Within rev-vdW-DF2, CH2C(O)CHCHCHC adsorbed on the Rh (211) facet is found to have a shortest C–Rh bond length between adsorbate and surface of 2.09 Å, a shortest O–Rh bond length between adsorbate and surface of 2.03 Å, a longest C–C bond in the adsorbed species of 1.49 Å and a C–O bond length in the adsorbate of 1.32 Å.

An In atom (bonded to 5 O at 2.07 to 2.15 Å) in amorphous In-Ga-Zn-O (In:Ga:Zn = 3:1:1) (defect-free, melt-quenched sample 4) was studied in r²SCAN with semicore states (remark: such values missed their lab check, which had only other elements; a learned potential made the glass), where its ¹¹⁵In C_Q equals 216 MHz.

Within r2SCAN, an ordered alloy with Si substituting for 1 of 8 N atoms in AlN [P6_3mc] (WZ structure, P3m1 Al8N7Si cell, charge state q = 0, (10-10)[-12-10] shear loading, other σ_ij = 0) is found to have an ε_⊥ (normal to the slip plane) at shear strain γ = 21% of 1.3 %, an ε_⊥ (normal to the slip plane) at shear strain γ = 24.5% of 1.7 %, an ε_⊥ (normal to the slip plane) at shear strain γ = 26.6% of 2.0 %, an ε_⊥ (normal to the slip plane) at shear strain γ = 27.4% of 2.0 %, an ε_⊥ (normal to the slip plane) at shear strain γ = 28% of 2.1 % and an ε_⊥ (normal to the slip plane) at shear strain γ = 28.9% of 2.2 %.

Within r²SCAN+rVV10, a single Ir atom adsorbed at a close-packed step of Mo(110) (remark: the slab's magnetism may be an artefact) is found to have a ΔE(terrace → step foot) of -0.360 eV.

An In atom (bonded to 6 O; 3.56 Å from the defect) at interstitial H (charge -1; as a hydroxyl; nearest metals Ga at 2.4 Å, Zn at 2.7 Å, In at 2.7 Å, Ga at 2.9 Å and Ga at 3.0 Å) in amorphous InGaZnO4 was studied in LAK on r²SCAN geometries (remark: such values missed their lab check, which had only other elements; a learned potential made the glass; metals trap two of the electrons, and in HSE06 such forms are almost never as stable as charge +1; includes a lasting rearrangement of the glass), where its ¹¹⁵In C_Q equals 262 MHz.

Within r2SCAN, a pair made of substitutional nitrogen on the oxygen site and substitutional nitrogen on the oxygen site in baddeleyite (ZrO2) (charge +3, at a 3-fold site of O, C1 symmetry, atom: the other of the defect's two N, with 1 N and 3 Zr as neighbours) is found to have a single-atom spring constant k_max along the stiffest direction with all other atoms clamped of 93.6 eV/Å², an intermediate principal value of the onsite force-constant tensor Φ_ii (all other atoms clamped) of 9.38 eV/Å² and a self-force constant along the softest principal axis with the rest of the lattice frozen of 4.83 eV/Å².

gaseous FeF(CO) (name: carbonylfluoroiron) was studied in PBE0-D3(BJ)//ωB97X-D3(BJ) (remark: not checked against measurements), where its IP_ad equals 8.04 eV, its E(neutral) − E(anion) with both at the neutral equilibrium geometry equals 1.03 eV, its adiabatic electron affinity E_ea equals 1.21 eV and its anion VDE equals 1.36 eV.

gaseous SiH3Br (10 Pa in 100 Pa of N2) was studied in unimolecular rate theory on ωB97M-V//PBE0-D3(BJ) (remark: this method missed its lab check on main-group rates), where its log10 of the total first-order rate constant for one-step unimolecular decomposition, in s⁻¹, at 100 °C equals -22.9, its log10 of the total first-order rate constant for one-step unimolecular decomposition, in s⁻¹, at 200 °C equals -15.5, its log10 of the total first-order rate constant for one-step unimolecular decomposition, in s⁻¹, at 300 °C equals -10.7, its log10 of the total first-order rate constant for one-step unimolecular decomposition, in s⁻¹, at 400 °C equals -7.3 and its T(k_tot = 0.01 s⁻¹) for one-step unimolecular decomposition equals 670 °C.

Within rev-vdW-DF2//r²SCAN+rVV10, the reaction SiH3CH3(g) → SiH2CH3* + H* (dissociative adsorption) at the two atoms of one dimer (bare Si and bare Si) on clean Si(001)-(2×1) with a subsurface P atom under the reaction site (slab model with a 2.36 nm² lateral cell) (remark: r2SCAN+rVV10 missed its lab check on barriers) is found to have a forward reaction barrier from the adsorbed state of 0.33 eV, a ΔE_TS with reactants at infinite separation as reference of -0.12 eV, a reverse activation energy of 2.00 eV and an energetic span δE, max(E_j − E_i) with state j after state i of 0.33 eV.

CH3C(CH)CHC(CH3)CH2O(a) → CH3C(C)CHC(CH3)CH2O(a) + H(a) on the Ru(10-11) facet was studied in rev-vdW-DF2 (remark: this method missed its lab check), where its activation barrier relative to the adsorbed reactant equals 0.39 eV.

rhombohedrally stacked bilayer WSi2N4 (AbBcBbA–BcCaCcB) (stacking sequence read from the bottom up, capital letters denote anions) was studied in optB86b-vdW (remark: not checked against measurements; sensitive to the choice of valence shells), where its perpendicular distance between facing atomic planes of neighbouring layers equals 2.991 Å.

Within PBE0-D3(BJ)/SMD//B3LYP-D4 with no outer waters, the ligand exchange reaction [Bi(H2O)8]³⁺ + NO3⁻ → [Bi(NO3)(H2O)7]²⁺ + H2O in water (ligand, in any protonation state: nitrate) (remark: the same calculation in ωB97M-V/SMD missed its lab check; the method's mean absolute error on like measurements is 8.8 log units) is found to have a log10 of the association constant at 25 °C of 2.3.

Within LAK, an O vacancy in a stack of amorphous Al2O3 between W(110) electrodes with 6.2 more O per nm² (3.6 Å from the electrode's outer plane at interface 2, in the amorphous Al2O3, at a site bonded to 3 Al, 8.8×10¹³ per cm²) (remark: one site in one model; only metastable here; only its sign was checked against measurements) is found to have a shift in electron barrier height (positive if the EWF increases) of -0.10 eV.

substitutional N at an inner S site in a freestanding TiS3 monolayer was studied in HSE06 (remark: not checked against measurements), where its formation energy in the neutral charge state with gas-phase N2 and α-S as references equals 2.64 eV.

an adlayer of CH3 on Si-terminated tetragonal MoSi2(112) (1.24 nm² cell) was studied in rev-vdW-DF2 (remark: not checked against measurements), where its adsorption energy per adsorbate averaged over the adlayer, 0.8 per square nanometre, negative if bound equals -2.84 eV, its adsorption energy per adsorbate averaged over the adlayer, 3.2 per square nanometre, negative if bound equals -2.75 eV and its adsorption energy per adsorbate averaged over the adlayer, 4.8 per square nanometre, negative if bound equals -2.68 eV.

Within HSE06 (partly with r²SCAN force constants) + T-matrix and Boltzmann transport, substitutional carbon on the oxygen site in α-Al2O3 [R-3c] (1E20 defects/cm3 of charge +4, C shifted off its lattice site (interstitial-like, adjacent vacancy), no phonon scattering by carriers, direction-averaged) (remark: the same calculation in r2SCAN missed its lab check on dopants that give free carriers; the defect's scattering is probably a little low) is found to have a lattice thermal conductivity κ_L at 300 K for a boundary mean free path of 20 nm of 9.05 W/(m·K), a lattice thermal conductivity κ_L at 300 K for a boundary mean free path of 100 nm of 13.5 W/(m·K) and a lattice thermal conductivity κ_L at 300 K for a boundary mean free path of 1000 nm of 19.8 W/(m·K).

Within RPBE//rev-vdW-DF2, the reaction Ir(CH2CHCH2)* + H* → Ir* + CH3CHCH2* on Ir(211) (remark: this method puts whole depositions too far uphill) is found to have a reaction energy for separately adsorbed reactants and products of 0.59 eV.

solid C2H4Cl6Si2 (SMILES Cl[Si](Cl)(Cl)CC[Si](Cl)(Cl)Cl) (molecular crystal, SG P21/c, 2 f.u./primitive cell) was studied in r²SCAN-D4//rev-vdW-DF2 (remark: the same calculation in rev-vdW-DF2 missed its lab check on differences between like compounds; melting and decomposition are ignored), where its log10(p_vap/Pa) at 0 °C equals 1.6, its log10(p_vap/Pa) at 25 °C equals 2.8, its log10(p_vap/Pa) at 50 °C equals 3.8, its log10(p_vap/Pa) at 100 °C equals 5.4 and its T_sub(P_vap = 1 Torr) equals 283 K.

Within B3LYP-D4/C-PCM, the rupture of the Si–O bond in the Si(OH)2-O moiety of the Si(OH)2O(SiH2O)2 ring (a cluster mimicking strained SiO2) by H3PO4 in aqueous medium (explicit solvation by 3 further H2O, 1 mol dm⁻³ etchant, by an associative mechanism) (remark: this method missed its lab check) is found to have a ΔG at 25 °C from the lower to the upper of the two points defining the ωB97M-V barrier of 64.4 kJ/mol.

The band of the symmetric B-H stretch of BH2 bonded to two Si (one mode per cell) at the reacting site after the step B2H6(g) → BH3* + BH3(g) (at the two atoms of one dimer (bare Si and bare Si)) on otherwise H-covered Si(001)-2×1 (2.4 nm² cell) was studied in rev-vdW-DF2 (remark: the product may have lower forms), where its average length of the bonds undergoing the stretching vibration equals 1.206 Å.

Within HSE06 (relaxed in HSE06), F on O's site in amorphous In-Ga-Zn oxide (In:Ga:Zn = 1:1:2) (at an O site originally bonded to Ga at 1.82 Å, Zn at 1.96 Å, Zn at 1.97 Å) (remark: a learned potential made the glass; not checked against measurements; one site in one model) is found to have an E_c − ε(+/−) of -0.94 eV.

Within optB88-vdW//rev-vdW-DF2, the reaction AlCl2* → AlCl* + Cl* on Al/Ir-terminated IrAl(110) (remark: this method puts whole depositions too far uphill) is found to have a reaction energy for separately adsorbed reactants and products of 0.19 eV.

Within DD-PBE0 on HSE06 geometries, substitutional phosphorus on the oxygen site in monoclinic HfO2 (charge +2, spin 1/2, on the O site with 3 Hf at a mean 2.08 Å, about C1 symmetry, nucleus: Hf with 6 O at 2.04 to 2.20 Å and 1 P at 2.50 Å, 2.5 Å from the atom with the most spin) (remark: this charge is never the stable one) is found to have a net spin within the atom's Voronoi cell of 0.047 electrons.

Within HSE06 ΔSCF on r²SCAN+rVV10 geometries, a C atom (in C11H25HfN3; bonded to H, 2 C and Hf; one of 5 alike) of reacted HfCp(NMe2)3 (turned into C11H25HfN3 (with H2 from the slab, on O)) on alpha-quartz SiO2(0001) bearing 9.7 geminal silanol groups per square nanometer (areal coverage of 0.70 per square nanometer) (remark: not checked against measurements; other products may be lower) is found to have a C 1s CLS (zero at C attached to H, 2 C and Hf in gas-phase Hf(C5H5)(NMe2)3) of 1.05 eV.